[GGA-PBEsol] PtS in P42/mmc, -2.25% uniaxial strain along [001]: cell length a = 3.510 Å, lattice parameter c = 5.930 Å, density = 10.32 g cm⁻³, nearest-neighbor distance averaged over all atoms = 2.297 Å, shortest center-to-vertex distance in the Pt coordination polyhedron = 2.297 Å, d_max from Pt to its first coordination shell = 2.297 Å [lab value: unstrained PtS (P42/mmc): density = 10.04 g/cm³ (298 K); unstrained PtS (cooperite, P42/mmc): a = 3.47, c = 6.1 Å]
[GGA-PBEsol] Al2AsSb in P-4m2: cell length a = 4.184 Å, lattice parameter c = 5.918 Å, density = 4.018 g cm⁻³, nearest-neighbor distance averaged over all atoms = 2.532 Å, shortest center-to-vertex distance in the As coordination polyhedron = 2.500 Å, d_max from As to its first coordination shell = 2.500 Å
[r²SCAN] HfZrTiN3 in I4mm: cell length a = 3.159 Å, lattice parameter c = 13.46 Å, density = 8.891 g cm⁻³, nearest-neighbor distance averaged over all atoms = 2.186 Å
[GGA-PBEsol] wurtzite ZnSe in P63mc, at 0.5 GPa: cell length a = 3.970 Å, lattice parameter c = 6.525 Å, density = 5.384 g cm⁻³, nearest-neighbor distance averaged over all atoms = 2.435 Å, shortest center-to-vertex distance in the Zn coordination polyhedron = 2.435 Å, d_max from Zn to its first coordination shell = 2.439 Å [lab value: ZnSe (wurtzite, P63mc) at ambient pressure: a = 3.98, c = 6.53 Å, density = 5.26 g/cm³ (300 K)]